{"compound": "In1 O12 Pu3 Tl2", "space_group": "No. 5", "method": "DFT (r2SCAN)", "mean atomic volume [Å3/atom]": 18.4}
{"compound": "F6 Fr2 Na1 Rh1", "space_group": "No. 225", "method": "DFT (r2SCAN)", "effective mass of electrons [m_0]": 2.60}
{"compound": "Au1 In1 La1 Zn2", "space_group": "No. 119", "method": "DFT (r2SCAN)", "remark": "metallic, and in good metals electrons carry most of the heat", "Pugh's ratio B/G": 2.97, "compressional wave velocity [km/s]": 3.63, "speed of sound (transverse waves) [km/s]": 1.75, "mean sound speed [km/s]": 1.97, "T_Debye [K]": 211, "minimum lattice thermal conductivity κ_min [W/m·K]": 0.52}
{"compound": "Ga1 Sb2 Y6", "space_group": "No. 189", "method": "r2SCAN+rVV10", "remark": "metallic, and in good metals electrons carry most of the heat", "Pugh's ratio B/G": 1.82, "compressional wave velocity [km/s]": 4.46, "speed of sound (transverse waves) [km/s]": 2.51, "mean sound speed [km/s]": 2.79, "T_Debye [K]": 275, "minimum lattice thermal conductivity κ_min [W/m·K]": 0.58}
{"compound": "C7H14INaO6", "space_group": "No. 20", "method": "r2SCAN+rVV10", "in-plane effective electron mass m*_e,∥ [m_0]": 0.89, "electron DOS effective mass [m_0]": 2.6, "electron effective density of states (Nc) at 300 K [cm^-3]": 1e+20, "energy offset of the second conduction band from the first [eV]": 0.00, "effective mass of a hole (m*_h) [m_0]": 11, "in-plane m_h* [m_0]": 7.8}
{"compound": "Bi1 O8 Sr6", "space_group": "No. 225", "method": "DFT (r2SCAN)", "bulk modulus (K) [GPa]": 84.7}
{"compound": "Ir1 La2 S5", "space_group": "No. 55", "method": "DFT (r2SCAN)", "mean atomic volume [Å3/atom]": 21.4}
{"compound": "Ca3 Mg2 Rh1", "space_group": "No. 15", "method": "DFT (r2SCAN)", "ħω_p (intraband, unscreened) [eV]": 3.49, "smallest principal value of unscreened ħω_p [eV]": 3.15, "first (lowest) plasmon energy [eV]": 10.18, "quasi-static Q_LSPR (−ε_1/ε_2) at 633 nm": 0.61, "absorptance averaged over the solar spectrum in the opaque limit [%]": 34, "light transmittance τ_v of a 10 nm layer [%]": 39}